Computed values

Compound	Case	Functional	Remark	Shortest bond length Mo-Mo [Å]	Longest bond length Mo-Mo [Å]	Bond length Mo-Cl (to the adsorbate) [Å]
adsorbate-free Mo (110) facet	surface Mo atom (bonded to 10 Mo, and to Cl of the adsorbate; 0.1 Å above the adsorbate-free surface's top heavy atom) beside intact adsorbed SiMe3Cl, coverage 0.89 per nm²	r2SCAN+rVV10	at best metastable, as a reacted form is lower	2.72	3.17	2.65